First-principles data

Calculations on a free-standing 0.94 nm diameter [110] nanowire of NiAl [Pm-3m] (24 atoms per repeat, as Al12Ni12, 300 K, current along the wire) with RPBE on rescaled r²SCAN geometries (remark: not checked against measurements) yield a ballistic Landauer conductance at μ − EF = -0.2 eV of 7.27 G₀, a ballistic Landauer conductance at μ − EF = -0.1 eV of 7.66 G₀, a ballistic Landauer conductance at μ − EF = +0.1 eV of 9.90 G₀ and a ballistic Landauer conductance at μ − EF = +0.2 eV of 8.92 G₀. With PBEsol + non-self-consistent spin-orbit coupling on rescaled r²SCAN geometries, we obtain for a free-standing 0.47 nm diameter [111] nanowire of W [Im-3m, cubic] (3 atoms per repeat, 300 K, current along the wire) (remark: not checked against measurements; functionals differ widely on its moments) a G_ball of 6.74 G₀, a Sharvin conductance per unit area of 3.02 ×10¹⁵ S/m², a per-area ballistic conductance ratio (G/A)/(G/A)_bulk of 3.48 and a conductivity relative to bulk at the same constant relaxation time of 2.24. Calculations on a free-standing 1.27 nm diameter [110] nanowire of Mo [Im-3m, cubic] (36 atoms per repeat, 300 K, current along the wire) with r²SCAN (remark: not checked against measurements; the k-mesh may miscount a channel) yield a ballistic Landauer conductance at μ − EF = -0.2 eV of 7.85 G₀, a ballistic Landauer conductance at μ − EF = -0.1 eV of 9.40 G₀, a ballistic Landauer conductance at μ − EF = +0.1 eV of 12.6 G₀ and a ballistic Landauer conductance at μ − EF = +0.2 eV of 11.0 G₀. With RPBE on rescaled r²SCAN geometries, we obtain for a free-standing 0.44 nm diameter [111] nanowire of RhAl intermetallic [Pm-3m, cubic] (6 atoms per repeat, as Al3Rh3, 300 K, current along the wire) (remark: not checked against measurements; its moments gain little, and may vanish with more k-points) a G_ball of 1.86 G₀, a Sharvin conductance per unit area of 0.911 ×10¹⁵ S/m², a per-area ballistic conductance ratio (G/A)/(G/A)_bulk of 2.14, a conductivity relative to bulk at the same constant relaxation time of 1.08 and a majority-spin fraction of the ballistic conductance of 54 %. Calculations on a free-standing 0.62 nm diameter [001] nanowire of rhodium silicide RhSi [Pnma, orthorhombic] (14 atoms per repeat, as Rh7Si7, 300 K, current along the wire) with PBEsol + non-self-consistent spin-orbit coupling on rescaled r²SCAN geometries (remark: not checked against measurements) yield a G_ball of 1.07 G₀, a Sharvin conductance per unit area of 0.279 ×10¹⁵ S/m², a per-area ballistic conductance ratio (G/A)/(G/A)_bulk of 1.18 and a conductivity relative to bulk at the same constant relaxation time of 1.74. Calculations on a free-standing 1.24 nm diameter [110] nanowire of tantalum phosphide TaP [I4₁md, tetragonal] (36 atoms per repeat, as Ta18P18, 300 K, current along the wire) with PBEsol + non-self-consistent spin-orbit coupling on rescaled r²SCAN geometries (remark: not checked against measurements; partly reconstructed from the ideal cut; the k-mesh may miscount a channel) yield a G_ball of 4.32 G₀, a Sharvin conductance per unit area of 0.281 ×10¹⁵ S/m², a per-area ballistic conductance ratio (G/A)/(G/A)_bulk of 7.36 and a conductivity relative to bulk at the same constant relaxation time of 3.92. With r²SCAN, we obtain for a free-standing 0.48 nm diameter [110] nanowire of Ag [Fm-3m, cubic] (3 atoms per repeat, 300 K, current along the wire) (remark: not checked against measurements; another spin state competes) a G_ball of 3.00 G₀, a Sharvin conductance per unit area of 1.30 ×10¹⁵ S/m², a per-area ballistic conductance ratio (G/A)/(G/A)_bulk of 1.43 and a conductivity relative to bulk at the same constant relaxation time of 1.10. With GGA-PBEsol, we obtain for a free-standing 1.72 nm diameter [110] nanowire of Pt [Fm-3m, cubic] (43 atoms per repeat, 300 K, current along the wire) (remark: not checked against measurements; the k-mesh may miscount a channel) a ballistic Landauer conductance at μ − EF = -0.2 eV of 40.5 G₀, a ballistic Landauer conductance at μ − EF = -0.1 eV of 43.4 G₀, a ballistic Landauer conductance at μ − EF = +0.1 eV of 40.0 G₀ and a ballistic Landauer conductance at μ − EF = +0.2 eV of 35.7 G₀. Calculations on a free-standing 1.32 nm diameter [100] nanowire of Au [Fm-3m, cubic] (32 atoms per repeat, 300 K, current along the wire) with PBEsol on rescaled r²SCAN geometries (remark: not checked against measurements) yield a ballistic Landauer conductance at μ − EF = -0.2 eV of 9.49 G₀, a ballistic Landauer conductance at μ − EF = -0.1 eV of 10.6 G₀, a ballistic Landauer conductance at μ − EF = +0.1 eV of 14.6 G₀ and a ballistic Landauer conductance at μ − EF = +0.2 eV of 13.1 G₀. With RPBE on rescaled r²SCAN geometries, we obtain for a free-standing 0.8 nm diameter [100] nanowire of tantalum arsenide TaAs [I4₁md, tetragonal] (10 atoms per repeat, as Ta5As5, 300 K, current along the wire) (remark: not checked against measurements; very sensitive to the Fermi level) a G_ball of 2.07 G₀, a Sharvin conductance per unit area of 0.312 ×10¹⁵ S/m², a per-area ballistic conductance ratio (G/A)/(G/A)_bulk of 7.71 and a conductivity relative to bulk at the same constant relaxation time of 9.05. Calculations on a free-standing 0.6 nm diameter [111] nanowire of Mo₃Al intermetallic [Pm-3n, cubic] (16 atoms per repeat, as Al4Mo12, 300 K, current along the wire) with r²SCAN (remark: not checked against measurements; magnetic here, unlike the bulk, perhaps spuriously; functionals differ widely on its moments; its moments gain little, and may vanish with more k-points) yield a G_ball of 0.953 G₀, a Sharvin conductance per unit area of 0.261 ×10¹⁵ S/m², a per-area ballistic conductance ratio (G/A)/(G/A)_bulk of 0.509, a conductivity relative to bulk at the same constant relaxation time of 0.228 and a majority-spin fraction of the ballistic conductance of 51 %. With PBEsol + non-self-consistent spin-orbit coupling on rescaled r²SCAN geometries, we obtain for a free-standing 1.07 nm diameter [0001] nanowire of tantalum nitride TaN [P-6m2, hexagonal] (24 atoms per repeat, as Ta12N12, 300 K, current along the wire) (remark: not checked against measurements; functionals differ widely on its moments) a ballistic Landauer conductance at μ − EF = -0.2 eV of 6.83 G₀, a ballistic Landauer conductance at μ − EF = -0.1 eV of 9.75 G₀, a ballistic Landauer conductance at μ − EF = +0.1 eV of 7.46 G₀ and a ballistic Landauer conductance at μ − EF = +0.2 eV of 8.78 G₀. Calculations on a free-standing 1.58 nm diameter [2-1-10] nanowire of molybdenum phosphide MoP [P-6m2, hexagonal] (44 atoms per repeat, as Mo22P22, 300 K, current along the wire) with PBEsol + non-self-consistent spin-orbit coupling on rescaled r²SCAN geometries (remark: not checked against measurements; functionals differ widely on its moments; the k-mesh may miscount a channel) yield a G_ball of 10.5 G₀, a Sharvin conductance per unit area of 0.420 ×10¹⁵ S/m², a per-area ballistic conductance ratio (G/A)/(G/A)_bulk of 0.669 and a conductivity relative to bulk at the same constant relaxation time of 0.304. With PBEsol + non-self-consistent spin-orbit coupling on rescaled r²SCAN geometries, we obtain for a free-standing 1.2 nm diameter [110] nanowire of PtAl intermetallic [P2₁3, cubic] (54 atoms per repeat, as Al27Pt27, 300 K, current along the wire) (remark: not checked against measurements) a ballistic Landauer conductance at μ − EF = -0.2 eV of 2.56 G₀, a ballistic Landauer conductance at μ − EF = -0.1 eV of 2.83 G₀, a ballistic Landauer conductance at μ − EF = +0.1 eV of 3.12 G₀ and a ballistic Landauer conductance at μ − EF = +0.2 eV of 2.83 G₀. With RPBE on rescaled r²SCAN geometries, we obtain for a free-standing 0.78 nm diameter [100] nanowire of niobium phosphide NbP [I4₁md, tetragonal] (10 atoms per repeat, as Nb5P5, 300 K, current along the wire) (remark: not checked against measurements) a ballistic Landauer conductance at μ − EF = -0.2 eV of 4.74 G₀, a ballistic Landauer conductance at μ − EF = -0.1 eV of 3.06 G₀, a ballistic Landauer conductance at μ − EF = +0.1 eV of 3.98 G₀ and a ballistic Landauer conductance at μ − EF = +0.2 eV of 4.01 G₀. With PBEsol on rescaled r²SCAN geometries, we obtain for a free-standing 1.21 nm diameter [2-1-10] nanowire of tungsten carbide WC [P-6m2, hexagonal] (32 atoms per repeat, as W16C16, 300 K, current along the wire) (remark: not checked against measurements; functionals differ widely on its moments; its moments gain little, and may vanish with more k-points) a ballistic Landauer conductance at μ − EF = -0.2 eV of 5.88 G₀, a ballistic Landauer conductance at μ − EF = -0.1 eV of 6.73 G₀, a ballistic Landauer conductance at μ − EF = +0.1 eV of 8.14 G₀ and a ballistic Landauer conductance at μ − EF = +0.2 eV of 7.47 G₀. With RPBE on rescaled r²SCAN geometries, we obtain for a free-standing 2.11 nm diameter [100] nanowire of Al [Fm-3m] (88 atoms per repeat, 300 K, current along the wire) (remark: not checked against measurements; the k-mesh may miscount a channel) a G_ball of 47.0 G₀, a Sharvin conductance per unit area of 1.00 ×10¹⁵ S/m², a per-area ballistic conductance ratio (G/A)/(G/A)_bulk of 0.657 and a conductivity relative to bulk at the same constant relaxation time of 0.523. Calculations on a free-standing 0.57 nm diameter [100] nanowire of tungsten silicide WSi₂ [I4/mmm, tetragonal] (6 atoms per repeat, as W2Si4, 300 K, current along the wire) with PBEsol on rescaled r²SCAN geometries (remark: not checked against measurements; partly reconstructed from the ideal cut; very sensitive to the Fermi level) yield a G_ball of 1.47 G₀, a Sharvin conductance per unit area of 0.457 ×10¹⁵ S/m², a per-area ballistic conductance ratio (G/A)/(G/A)_bulk of 3.36 and a conductivity relative to bulk at the same constant relaxation time of 1.96. With r²SCAN, we obtain for a free-standing 0.55 nm diameter [100] nanowire of titanium silicide TiSi₂ [Cmcm, orthorhombic] (6 atoms per repeat, as Ti2Si4, 300 K, current along the wire) (remark: not checked against measurements; magnetic here, unlike the bulk, perhaps spuriously) a ballistic Landauer conductance at μ − EF = -0.2 eV of 2.51 G₀, a ballistic Landauer conductance at μ − EF = -0.1 eV of 1.54 G₀, a ballistic Landauer conductance at μ − EF = +0.1 eV of 1.58 G₀ and a ballistic Landauer conductance at μ − EF = +0.2 eV of 1.49 G₀. With PBEsol on rescaled r²SCAN geometries, we obtain for a free-standing 0.57 nm diameter [111] nanowire of RuAl intermetallic [Pm-3m, cubic] (10 atoms per repeat, as Al5Ru5, 300 K, current along the wire) (remark: not checked against measurements) a ballistic Landauer conductance at μ − EF = -0.2 eV of 2.21 G₀, a ballistic Landauer conductance at μ − EF = -0.1 eV of 2.29 G₀, a ballistic Landauer conductance at μ − EF = +0.1 eV of 1.80 G₀ and a ballistic Landauer conductance at μ − EF = +0.2 eV of 3.17 G₀. Calculations on a free-standing 0.74 nm diameter [001] nanowire of nickel silicide NiSi [Pnma, orthorhombic] (20 atoms per repeat, as Ni10Si10, 300 K, current along the wire) with r²SCAN (remark: not checked against measurements; partly reconstructed from the ideal cut; very sensitive to the Fermi level) yield a G_ball of 3.05 G₀, a Sharvin conductance per unit area of 0.553 ×10¹⁵ S/m², a per-area ballistic conductance ratio (G/A)/(G/A)_bulk of 1.10 and a conductivity relative to bulk at the same constant relaxation time of 0.504. Calculations on a free-standing 0.45 nm diameter [100] nanowire of platinum silicide PtSi [Pnma, orthorhombic] (6 atoms per repeat, as Pt3Si3, 300 K, current along the wire) with RPBE on rescaled r²SCAN geometries (remark: not checked against measurements; partly reconstructed from the ideal cut; gapped, so only thermal carriers conduct and the value is very unsure) yield a G_ball of 0.0011 G₀, a Sharvin conductance per unit area of 0.0005 ×10¹⁵ S/m², a per-area ballistic conductance ratio (G/A)/(G/A)_bulk of 0.0012 and a conductivity relative to bulk at the same constant relaxation time of 0.0002. With RPBE on rescaled r²SCAN geometries, we obtain for a free-standing 0.99 nm diameter [111] nanowire of Cu [Fm-3m, cubic] (42 atoms per repeat, 300 K, current along the wire) (remark: not checked against measurements) a G_ball of 7.74 G₀, a Sharvin conductance per unit area of 0.734 ×10¹⁵ S/m², a per-area ballistic conductance ratio (G/A)/(G/A)_bulk of 0.689 and a conductivity relative to bulk at the same constant relaxation time of 0.487. With PBEsol + non-self-consistent spin-orbit coupling on rescaled r²SCAN geometries, we obtain for a free-standing 0.63 nm diameter [110] nanowire of Ta [Im-3m] (8 atoms per repeat, 300 K, current along the wire) (remark: not checked against measurements; functionals differ widely on its moments; its moments gain little, and may vanish with more k-points) a ballistic Landauer conductance at μ − EF = -0.2 eV of 5.30 G₀, a ballistic Landauer conductance at μ − EF = -0.1 eV of 5.74 G₀, a ballistic Landauer conductance at μ − EF = +0.1 eV of 4.03 G₀ and a ballistic Landauer conductance at μ − EF = +0.2 eV of 3.85 G₀. Calculations on a free-standing 1.65 nm diameter [10-10] nanowire of Os [P6₃/mmc, hexagonal] (72 atoms per repeat, 300 K, current along the wire) with RPBE on rescaled r²SCAN geometries (remark: not checked against measurements; the k-mesh may miscount a channel) yield a G_ball of 12.7 G₀, a Sharvin conductance per unit area of 0.454 ×10¹⁵ S/m², a per-area ballistic conductance ratio (G/A)/(G/A)_bulk of 0.406 and a conductivity relative to bulk at the same constant relaxation time of 0.0946. With PBEsol on rescaled r²SCAN geometries, we obtain for a free-standing 0.61 nm diameter [111] nanowire of Al3Sc [Pm-3m] (12 atoms per repeat, as Al9Sc3, 300 K, current along the wire) (remark: not checked against measurements; functionals differ widely on its moments) a G_ball of 2.08 G₀, a Sharvin conductance per unit area of 0.560 ×10¹⁵ S/m², a per-area ballistic conductance ratio (G/A)/(G/A)_bulk of 1.02, a conductivity relative to bulk at the same constant relaxation time of 0.490 and a majority-spin fraction of the ballistic conductance of 26 %. Calculations on a free-standing 0.43 nm diameter [100] nanowire of Ir [Fm-3m, cubic] (4 atoms per repeat, 300 K, current along the wire) with RPBE on rescaled r²SCAN geometries (remark: not checked against measurements) yield a ballistic Landauer conductance at μ − EF = -0.2 eV of 3.40 G₀, a ballistic Landauer conductance at μ − EF = -0.1 eV of 3.11 G₀, a ballistic Landauer conductance at μ − EF = +0.1 eV of 3.40 G₀ and a ballistic Landauer conductance at μ − EF = +0.2 eV of 3.33 G₀. With r²SCAN, we obtain for a free-standing 0.42 nm diameter [100] nanowire of titanium silicide TiSi [Pnma, orthorhombic] (6 atoms per repeat, as Ti3Si3, 300 K, current along the wire) (remark: not checked against measurements; partly reconstructed from the ideal cut; magnetic here, unlike the bulk, perhaps spuriously; gapped, so only thermal carriers conduct and the value is very unsure) a G_ball of 0.0025 G₀, a Sharvin conductance per unit area of 0.0014 ×10¹⁵ S/m², a per-area ballistic conductance ratio (G/A)/(G/A)_bulk of 0.0060 and a conductivity relative to bulk at the same constant relaxation time of 0.0025. Calculations on a free-standing 1.26 nm diameter [111] nanowire of CoAl intermetallic [Pm-3m, cubic] (54 atoms per repeat, as Al27Co27, 300 K, current along the wire) with r²SCAN on rescaled PBEsol geometries (remark: not checked against measurements; functionals differ widely on its moments; the k-mesh may miscount a channel) yield a G_ball of 7.43 G₀, a Sharvin conductance per unit area of 0.464 ×10¹⁵ S/m², a per-area ballistic conductance ratio (G/A)/(G/A)_bulk of 1.22, a conductivity relative to bulk at the same constant relaxation time of 0.864 and a majority-spin fraction of the ballistic conductance of 45 %. With r²SCAN, we obtain for a free-standing 0.61 nm diameter [100] nanowire of nickel silicide NiSi₂ [Fm-3m, cubic] (12 atoms per repeat, as Ni4Si8, 300 K, current along the wire) (remark: not checked against measurements; partly reconstructed from the ideal cut; magnetic here, unlike the bulk, perhaps spuriously; another spin state competes) a ballistic Landauer conductance at μ − EF = -0.2 eV of 2.77 G₀, a ballistic Landauer conductance at μ − EF = -0.1 eV of 2.27 G₀, a ballistic Landauer conductance at μ − EF = +0.1 eV of 2.90 G₀ and a ballistic Landauer conductance at μ − EF = +0.2 eV of 2.97 G₀. Calculations on a free-standing 0.8 nm diameter [2-1-10] nanowire of Ru [P6₃/mmc, hexagonal] (10 atoms per repeat, 300 K, current along the wire) with PBEsol on rescaled r²SCAN geometries (remark: not checked against measurements; functionals differ widely on its moments) yield a G_ball of 9.28 G₀, a Sharvin conductance per unit area of 1.45 ×10¹⁵ S/m², a per-area ballistic conductance ratio (G/A)/(G/A)_bulk of 0.989 and a conductivity relative to bulk at the same constant relaxation time of 0.499. With RPBE on rescaled r²SCAN geometries, we obtain for a free-standing 0.61 nm diameter [110] nanowire of NbAs [I41md] (8 atoms per repeat, as Nb4As4, 300 K, current along the wire) (remark: not checked against measurements; partly reconstructed from the ideal cut) a ballistic Landauer conductance at μ − EF = -0.2 eV of 3.03 G₀, a ballistic Landauer conductance at μ − EF = -0.1 eV of 3.00 G₀, a ballistic Landauer conductance at μ − EF = +0.1 eV of 3.00 G₀ and a ballistic Landauer conductance at μ − EF = +0.2 eV of 3.00 G₀.